{"compound": "TiN(001)/m-HfO2(010)/TiN(001) stack with 3.7 extra O atoms per nm²", "system": "Hf atom (bonded to 6 O at 1.99 to 2.27 Å; 3.4 Å from the defect's centre; 3.5 Å into the monoclinic HfO2(010) from the electrode's outer plane) at La on Hf's site (2.8 Å into the monoclinic HfO2(010) from the electrode's outer plane) in a stack", "method": "LAK ΔSCF on r2SCAN geometries", "remark": "atoms' shifts narrowly missed their lab check; one small model of the interface; the oxide's binding energies are probably too high", "Hf 4f binding-energy shift from gaseous HfF4 (Fermi-level reference for the solid, vacuum-level reference for the gas) [eV]": -8.82}